Simulation summary

## SiH2(NHtBu)2 adsorbed on hydroxylated anatase TiO2(001), with 4.7 terminal OH per nm², coverage 0.39 per nm², intact
HSE06-D3//r2SCAN+rVV10 results
remark: not checked against measurements; the real surface's reconstruction is left out; at best metastable, as a reacted form is lower in r2SCAN+rVV10
E$_{ads}$ (negative for stable adsorption): -1.32 eV

## SiCl2CH3* dissociation to SiClCH3* + Cl* on Ni-terminated δ-Ni2Si(100) (cell axes ordered b < a < c)
rev-vdW-DF2 results
remark: this method missed its lab check
E$_a$ from the adsorbed reactant: 0.23 eV